Simulation summary

fluorinated monoclinic HfO2(-111), with 18.3 F per nm², recoil ejection of O from the surface, kick along the outward normal to the O atom, which has 3 O-Hf bonds to the surface and lies 1.84 Å below the highest atom, 1.31 nm² cell at 0 K by r²SCAN molecular dynamics (remark: not checked against measurements) -> outward kinetic energy left to the O once it has escaped (estimated after a recoil of 11.38 eV) 0.37 eV, outward kinetic energy left to the O once it has escaped (estimated after a recoil of 14.16 eV) 3.47 eV